[r2SCAN] WRhCoCu [F-43m], on the lattice of NbRhCoCu: average nearest-neighbour interatomic distance = 2.584 Å, mean distance between the tungsten site and the 8 closest atoms = 2.584 Å
[PBEsol] monoclinic AlCdLiTe3 [Cm, monoclinic]: static εr = 10
[HSE06] monoclinic SnCuCs2TeSe3 [Cm, monoclinic]: E_form = -0.7 eV atom⁻¹
[N12] monoclinic ordered ZnSiAs1.5P0.5 [C2, monoclinic]: E_form = -0.2 eV atom⁻¹
[r2SCAN] tetragonal GaRu8 [I4/mmm, tetragonal]: electronic density of states near the Fermi level (within about 0.2 eV) = 0.781 states/eV per atom
[r²SCAN+D3(BJ)] InGa7Te2Se6 [P3m1], +2.4% biaxial strain in the (0001) plane, other dimensions held: E_strained − E_unstrained = 9.755 meV/atom, mean biaxial stress (tension positive) = 2.475 GPa
[r2SCAN] Na2LiAu3C6 [R32]: calculated direct gap Eg,dir = 2.037 eV
[PET-OMat-S (machine-learned potential)] orthorhombic MoB4 [Immm, orthorhombic]: volume = 9 Å^3/atom
[PBEsol] triclinic TiMnF6 [P-1, triclinic], -1% biaxial strain parallel to (010): lattice constant a = 5.371 Å, cell length b = 5.367 Å, lattice constant c = 5.476 Å, mass density = 3.171 g/cm3, average nearest-neighbour interatomic distance = 1.900 Å, d_min(Ti–first shell) = 1.875 Å [experimental value: unstrained TiMnF6 (VF3 type, R-3c): density = 3.09 g/cm³ (powder, X-ray density)]
[PBEsol] orthorhombic Pd5LuGe2 [Immm, orthorhombic]: volume = 16 Å^3/atom
[BEEF-vdW] orthorhombic Ta3BC3 [Imm2, orthorhombic]: E_form = -0.1 eV atom⁻¹
[PBEsol] TiO2 [P63/mmc]: optical transition energy (median) = 6.013 eV
[HSE06] orthorhombic MnMg2Se3 [Imm2, orthorhombic], under an applied pressure of 2 GPa: magnetic moment per atom = 0.8 μB/atom
[r²SCAN0] BaTa2Se2S4 [Cm], at 1 GPa: calculated direct gap Eg,dir = 2.674 eV
[r²SCAN+SOC] MgVRh4Ga2 [P4/mmm]: magnetic moment per atom = 0.1 μB/atom
[PBEsol] cubic IrMnMoGe [F-43m, cubic] (remark: doubtful): isotropic Poisson ratio (VRH) = 0.322, longitudinal acoustic velocity (polycrystalline average) = 5.495 km s⁻¹, polycrystalline transverse sound velocity = 2.814 km s⁻¹, elastic Debye temperature θD = 392.6 K
[HSE06] orthorhombic Ga3Y5N8 [C222, orthorhombic], fixed Sc5Ga3N8 cell: strong-absorption onset (α = 10 μm⁻¹) = 3.022 eV, reflectance (589 nm) = 25.07 %, refractive index at 589 nm = 2.999, optical extinction coefficient at a wavelength of 589 nm = 0.127, refractive index at 193 nm = 2.607, optical extinction coefficient at a wavelength of 193 nm = 1.241
[LDA] trigonal Pt7Ru2 [P-31m, trigonal]: volume = 14 Å^3/atom
[r2SCAN] tetragonal AgCu5P [P4/mmm, tetragonal]: volume = 13 Å^3/atom
[rVV10] monoclinic PbHf5Se8 [C2/m, monoclinic]: electronic density of states near the Fermi level (within about 0.4 eV) = 0.486 states/eV per atom
[AM05] orthorhombic RuMnNb4 [Pmmn, orthorhombic] (remark: doubtful: it includes the strain energy of another functional's geometry): E_form = -0.1 eV atom⁻¹
[rSCAN] B11 TiAu [P4/nmm]: calculated band gap Eg = 0.0 eV
[r2SCAN] tetragonal CdCuGe2As4 [I-4, tetragonal], +1.2% biaxial strain parallel to (001): lattice constant a = 5.832 Å, lattice constant c = 11.02 Å, mass density = 5.502 g/cm3, average nearest-neighbour interatomic distance = 2.434 Å, d_min(Ge–first shell) = 2.451 Å, maximum distance from Ge to its first-shell neighbors = 2.470 Å
[r²SCAN+D3(BJ)] ZnSnS3 [R-3]: E_form = -0.7 eV atom⁻¹
[PET-OMat-S (machine-learned potential)] tetragonal Al7NSb6 [I-4m2, tetragonal]: E_form = -0.1 eV atom⁻¹
[WC] Sn5CdO6, 2D form (remark: doubtful): ionization potential = 4.7 eV
[PBEsol] rhombohedral AlNb2MoC3 [R3m, rhombohedral]: calculated band gap Eg = 0.0 eV
[revTPSS] rhombohedral MgGaInO4 [R3m, rhombohedral], -0.8% biaxial strain parallel to (0001): E_strained − E_unstrained = 1.459 meV/atom, mean biaxial stress (tension positive) = -2.169 GPa
[PBEsol] tetragonal RhPt4 [I4/m, tetragonal]: E_form = 0.0 eV atom⁻¹
[AM05] orthorhombic FeTe [Cmcm, orthorhombic]: electronic density of states near the Fermi level (within about 0.4 eV) = 1.377 states/eV per atom, largest single-site spin moment (m_max) = 1.753 μB [experimental value: FeTe (P4/nmm): ordered moment = 2 μB (for Fe, approximate, slightly off-stoichiometric)]
[rev-vdW-DF2] trigonal Ti2HfSSe5 [P3m1, trigonal]: E_form = -1.3 eV atom⁻¹
[PBEsol] cubic Li3PO4 [P-43m, cubic]: optical transition energy (median) = 12.35 eV